DFT results

1. bare (100) surface of MgO, etch step COF2(g) → COF (on 1 Mg and 1 O) + F (on 2 Mg) (COF2 breaking its C-F bond), 1.41 nm² supercell: HSE06-D3(BJ)//r2SCAN+rVV10 (remark: not checked against measurements; a lower path may exist; the path starts from an adduct; the saddle covers only a later part of the step; the saddle may be that of another motion) kinetic barrier from the starting point of the reaction pathway 0.73 eV, transition-state energy relative to the separated reactants -0.72 eV
2. amorphous HfO2 with 6.7×10¹⁴ OH/cm², reaction C5HF6O2* + H* → Hhfac at a full inhibitor layer of hexafluoroacetylacetone (enol) (bound by Hhfac + OH* → C5HO2F6* + H2O; 2.5 per nm²), 1.19 nm² surface unit cell: rev-vdW-DF2//r2SCAN+rVV10 (remark: r2SCAN+rVV10 missed its lab check on layers' densities and losses; one patch of a glass that a learned potential made) energy barrier to reaction 1.59 eV, reaction energy with products adsorbed 1.57 eV, energy change of reaction, with the gaseous product released from the surface 1.94 eV, energy required to desorb the gaseous product 0.38 eV